Simulation summary

compound  space group  method  result  observed
tetragonal Zn₂GeSiP₄  No. 82  r2SCAN  P 3p orbital occupancy per atom 4.1; P 3p-band center vs. VBM (occupied states) -3.16 eV  -
triclinic C₁₂H₁₇NO₅S  No. 2  r2SCAN+rVV10  C 2p orbital occupancy per atom 2.8; C 2p-band center vs. VBM (occupied states) -4.53 eV; H 1s orbital occupancy per atom 0.7; H 1s-band center vs. VBM (occupied states) -5.15 eV; O 2p orbital occupancy per atom 4.7; O 2p-band center vs. VBM (occupied states) -3.22 eV  -
monoclinic Ac₂TiVO₆  No. 14  r2SCAN+U  VB1–VB2 splitting in the spin channel of the VBM 0.10 eV  -
rhombohedral LiAuBr₂  No. 166  r2SCAN+rVV10 shifted to the HSE06 gap  E_onset (direct absorption, α = 1/μm) 4.32 eV; computed energy difference ΔE (absorption onset minus band gap) 0.69 eV; E_onset (direct absorption, α = 10/μm) 4.88 eV; direct optical absorption coefficient α at λ = 589 nm 0.00 per μm; ideal PCE at 0.5 μm absorber thickness (direct transitions only) 0.0 %  -
EuGe2-type CaSi2  P-3m1  r2SCAN  heat of formation -0.4 eV atom⁻¹  CaSi2 (C12, R-3m): formation enthalpy -151 kJ/mol (298 K)
monoclinic Cu₂ZnTeO₆  No. 15  HSE06  computed direct band gap 3.20 eV; computed band-gap energy (incl. SOC) 3.15 eV  -
monoclinic Mn₂Fe(PO₄)₃  No. 15  r2SCAN+U shifted to the HSE06 gap  computed energy difference ΔE (absorption onset minus band gap) 0.20 eV; E_onset (direct absorption, α = 10/μm) 2.71 eV; direct optical absorption coefficient α at λ = 589 nm 0.00 per μm; ideal PCE at 0.5 μm absorber thickness (direct transitions only) 15.2 %  -
hexagonal Sc₄SiC₂S  No. 187  r2SCAN  imaginary part of the interband dielectric function at 0.5 eV 0.00; imaginary part of the interband dielectric function at 0.75 eV 0.16; imaginary part of the interband dielectric function at 1 eV 1.6; imaginary part of the interband dielectric function at 1.25 eV 11; imaginary part of the interband dielectric function at 1.5 eV 16; imaginary part of the interband dielectric function at 2 eV 14  -
rhombohedral CsTl₂AlF₆  No. 166  r2SCAN shifted to the HSE06 gap  real part of the refractive index at 589 nm with the electric field perpendicular to c 1.66; n_c(589 nm) 1.65  -
Y2ScSnC  P4/mmm  r2SCAN  Sc–C nearest-neighbor distance 2.28 angstrom; Y–C nearest-neighbor distance 2.44 angstrom; Y–Sn nearest-neighbor distance 3.34 angstrom  -
Ac2Pd2Au  Cmmm  r2SCAN  N_6d(E_F) of Ac in states/(eV·Ac atom) 0.80; N_5f(E_F) of Ac in states/(eV·Ac atom) 0.14; N_4d(E_F) of Pd in states/(eV·Pd atom) 0.14; N_5d(E_F) of Au in states/(eV·Au atom) 0.071  -
rhombohedral NiCo₂PdTe₆  No. 146  r2SCAN  unscreened plasma frequency 3.06 eV; rms Fermi velocity ⟨v_F²⟩^(1/2) 3.89 ×10⁵ m/s; ρ_0λ product 23.0 ×10⁻¹⁶ Ω m²; lowest plasma frequency ω_p 2.87 eV; Drude plasma energy (maximum over directions) 3.40 eV; product of bulk resistivity and mean free path (ρ_0λ) along the optimal axis 20.2 ×10⁻¹⁶ Ω m²  -
hexagonal LaPdHg  No. 189  r2SCAN  imaginary part of the interband dielectric function at 0.5 eV 95; imaginary part of the interband dielectric function at 0.75 eV 49; imaginary part of the interband dielectric function at 1 eV 26; imaginary part of the interband dielectric function at 1.25 eV 18; imaginary part of the interband dielectric function at 1.5 eV 19; imaginary part of the interband dielectric function at 2 eV 15  -
AgVO3  Cmcm  r2SCAN  m_h* along c 1.1 m0; hole mass along the a-axis 1.5 m0  -
orthorhombic Ba₃As₄  No. 43  HSE06  computed energy band gap 1.0 eV  -
tetragonal TiV₄  No. 136  r2SCAN  average Bader volume of Ti 12.4 Å³; average Bader volume of V 14.7 Å³  -
hexagonal Mo₅N₆  No. 193  r2SCAN  Mo–N nearest-neighbor distance 2.10 angstrom  -
Fe-langasite Ba₃Fe₃NbSi₂O₁₄  -  r2SCAN+U  rate of change of the band gap with pressure -3.4 meV/GPa; computed derivative of the band gap with respect to ln V 0.30 eV; computed volume deformation potential of the minimum direct band gap 0.20 eV; d(log moment)/d(log volume) 0.07; hydrostatic bulk modulus 90.4 GPa  -
tetragonal Y₅Rh₂Au  No. 140  r2SCAN  C11 97.9 GPa; C12 69.2 GPa; C13 62.1 GPa; C33 83.8 GPa; C44 19.9 GPa; C66 24.9 GPa  -
Tl3UCl7  P1  r2SCAN+U  U–Cl nearest-neighbor distance 2.63 angstrom; Tl–Cl nearest-neighbor distance 2.97 angstrom  -
monoclinic Sr₂AgSi₂  No. 12  r2SCAN  CIE 1976 lightness 68; color coordinate a* -2; CIELAB yellow-blue coordinate b* -1; chroma in the CIE L*a*b* colour space 2  -
orthorhombic KNaGeO₃  No. 33  r2SCAN  principal EFG component V_zz at the K site 0.73 ×10²¹ V/m²; EFG asymmetry (K) 0.91; unsigned quadrupole coupling constant (QCC) of K 1.07 MHz; K NQR frequency ν_NQR (highest line) 0.601 MHz; principal EFG component V_zz at the Na site 0.63 ×10²¹ V/m²; EFG asymmetry (Na) 0.74  -
La2RuZn16  R3m  r2SCAN  real part ε_1 of the complex permittivity for 633 nm light -8.9; ε″(633 nm) 25  -
Gd3Pd2  P21/c  r2SCAN  volume per atom 25 Å³/atom  -
triclinic C₃H₆LiO₇P  No. 2  r2SCAN+rVV10  H–O nearest-neighbor distance 0.97 angstrom; H–C nearest-neighbor distance 1.08 angstrom; C–O nearest-neighbor distance 1.24 angstrom; shortest C–C distance 1.33 angstrom; P–O nearest-neighbor distance 1.50 angstrom; Li–O nearest-neighbor distance 1.89 angstrom  -
monoclinic MgZr₅N₆  No. 12  r2SCAN  C11 461 GPa; C12 127 GPa; C13 144 GPa; C22 463 GPa; C23 147 GPa; C33 440 GPa  -
tetragonal YSbTe  No. 129  r2SCAN+rVV10  average Bader volume of Y 16.2 Å³; average Bader volume of Sb 30.2 Å³; average Bader volume of Te 37.4 Å³  -
double perovskite Y₂NiMnO₆  -  r2SCAN+U  Bader partial charge averaged over Y sites 2.25 e; Bader partial charge averaged over Ni sites 1.33 e; Bader partial charge averaged over Mn sites 1.98 e; Bader partial charge averaged over O sites -1.30 e  -
Rb3PbCr2Br9  Cm  r2SCAN+U+rVV10  magnitude of the spin contribution to the chromium magnetic moment in the presence of SOC 3.58 μ_B; net spin moment μ_S from a spin-orbit calculation 7.99 μB per formula unit  -
tetragonal Sr₂Rh₄ZnAs₃  No. 115  r2SCAN  reflectance dip wavelength 630 nm; reflectivity at the dip 51 %  -
rhombohedral CaLa₃Rh₈  No. 160  r2SCAN  imaginary part of the interband dielectric function at 3 eV 17; imaginary part of the interband dielectric function at 5 eV 8.8  -
tetragonal NdPS₄  No. 142  r2SCAN  density of states effective mass for electrons 4.4 m0; effective density of states in the conduction band at 300 K 2.3e+20 cm^-3; E_CB2 − E_CB1 0.00 eV; m_h 2.2 m0; hole DOS effective mass 3.3 m0; effective density of states in the valence band at 300 K 1.5e+20 cm^-3  -